First-principles data

Task: estimate the PET-OMat-S (machine-learned potential) result for the point defect S_{P} in ordered GaP0.5As0.5 (space group P3m1) (sublattice concentration 1/9).
Answer: substitution energy -0.02 eV

Q: What does DFT-PBE give for ordered Mg0.5Zn0.5 (space group Pmma)?
A: The density of states within about 0.4 eV of the Fermi level is 0.297 states/eV per atom.

Task: estimate the PW91 result for the point defect Sb_{Te} in a sheet of MoSTe (25% Sb substitution).
Answer: theoretical widest gap near the Fermi level 0.601 eV and theoretical gap between filled and empty levels 0.000 eV

Q: What does HSE06@PBE give for In3SSe2 (space group Cm)?
A: The theoretical band gap is 1.19 eV.